Calculated properties

crystal  symmetry  case  functional  remark  result
Ru(0001) surface with a monolayer of hydrogen adsorbed at fcc hollow sites  -  C atom (in a molecule with no bond to the surface; bonded to 3 H and C) of intact adsorbed HexSH, surface concentration Γ = 0.99 nm⁻²  r2SCAN on r2SCAN+rVV10 geometries  -  Bader charge of C (ground state) 0.04 e
amorphous In-Ga-Zn oxide (In:Ga:Zn = 3:1:1)  -  O atom (of a hydroxyl; neighbours In at 2.20 Å (which has 5 O), In at 2.22 Å (5 O), In at 2.40 Å (6 O); H at 1.003 Å; 1.0 Å from the defect) at interstitial H (charge +1; as a hydroxyl; nearest metals In at 2.6 Å, Ga at 2.7 Å, In at 2.7 Å, In at 2.8 Å and In at 2.8 Å)  LAK on r2SCAN geometries  such values missed their lab check; a learned potential made the glass; the sign means little, as η is near 1  quadrupole coupling C_Q of ¹⁷O -3.65 MHz; field-gradient asymmetry η 0.87
reaction in which HO2⁻ in water oxidizes the silicon–silicon bond of the Si model cluster Si(SiH3)(OH)2-SiH3  -  microsolvated by 4 additional H2O, c(etchant) = 1 mol/L, oxidation in multiple steps  LC-ωPBE-D3(BJ)/SMD//B3LYP-D4  this method missed its lab check  Gibbs energy of the reactant complex relative to the separated reactants (25 °C) -16.9 kJ/mol; Gibbs energy of the first transition state relative to the separated reactants (Si-O forms, 25 °C) 20.6 kJ/mol; Gibbs energy of the intermediate relative to the separated reactants (adduct, 25 °C) 16.6 kJ/mol; Gibbs energy of the second transition state relative to the separated reactants (Si-O forms, Si-Si breaks, O-O breaks and H transfer, 25 °C) 38.4 kJ/mol; Gibbs energy of the product complex relative to the separated reactants (25 °C) -553.6 kJ/mol
a-GaZnO (Ga:Zn = 2:1)  -  metal atom (of those within 4 Å) whose 1s level changes most at an O vacancy (charge +2)  r2SCAN  such values missed their lab check; a learned potential made the glass; some sites include a lasting rearrangement of the glass  size of the quadrupole coupling C_Q of ⁷¹Ga (mean over 22 sites where that is Ga) 26.9 MHz; size of the quadrupole coupling C_Q of ⁷¹Ga (lowest of 22 sites where that is Ga) 13.3 MHz; size of the quadrupole coupling C_Q of ⁷¹Ga (highest of 22 sites where that is Ga) 56.8 MHz; scatter (1σ) of the size of the quadrupole coupling C_Q of ⁷¹Ga (over 22 sites where that is Ga) 10.7 MHz
aqueous-phase scission of the aluminum–phosphorus bond in AlCl2(H2O)-PH2 (a molecular model for AlP) by HF  -  plus 3 explicit H2O, etchant conc. 1 M, route beginning with attachment of the incoming group to the metal  PBE0-D3(BJ)/SMD//B3LYP-D4  this method missed its lab check; the change with temperature is unreliable; the metal has fewer neighbors than in many solids, so may react far more easily than its film; the metal may hold too few waters; ωB97M-V's barriers on metals are below measured ones  log10 of the Eyring rate per bond in s⁻¹ (80 °C, 1 mol/L of etchant) 4.6
amorphous In-Ga-Zn oxide (In:Ga:Zn = 1:4:1)  -  O atom (bonded to 3 Ga at 1.82 to 1.99 Å), defect-free, quenched sample 7  r2SCAN with semicore states  such values missed their lab check; a learned potential made the glass  quadrupole coupling C_Q of ¹⁷O 3.95 MHz
m-hafnium oxide  -  Sc–vacancy complex (Sc_Hf–V_O), charge 0, spin 1/2, on the O site with 3 Hf at a mean 2.08 Å, about C1 symmetry, nucleus: O with 3 Hf at 2.05 to 2.11 Å, 2.11 Å from the atom with the most spin  HSE06  -  isotropic ¹⁷O hyperfine coupling a -5.22 MHz; axial ¹⁷O hyperfine coupling b (A∥ = a + 2b) -3.14 MHz; net spin on the atom (in its Voronoi cell) 0.049 electrons; net s spin on the atom (in its PAW sphere) 0.001 electrons; net p spin on the atom (in its PAW sphere) 0.007 electrons
4H-SiC  P63mc  F on C's site next to Sc on Si's site, 4H polytype, charge -1, spin 1/2, on the hexagonal site of Si and the quasi-cubic site of C, about Cs symmetry, nucleus: Si with 4 C at 1.84 to 1.89 Å, 5.16 Å from the atom with the most spin, mean of 2 alike  HSE06  the isotropic part lacks core polarization  isotropic ²⁹Si hyperfine coupling a -8.91 MHz; axial ²⁹Si hyperfine coupling b (A∥ = a + 2b) -0.99 MHz